Simulation summary

Formula, Space group, System, Theory, Surface energy [J m⁻²]
BaBe2As2, "I4/mmm, #139", (001)-oriented surface, r²SCAN+rVV10, 0.79
CsSbCl3, "Pm-3m, #221", (110)-oriented surface, r²SCAN+rVV10, 0.04
ZrNb7, "R-3m, #166", (01-12)-oriented surface, DFT (r2SCAN), 2.06
Cs2RbBiTe3, "Pnma, #62", (210)-oriented surface, r²SCAN+rVV10, 0.25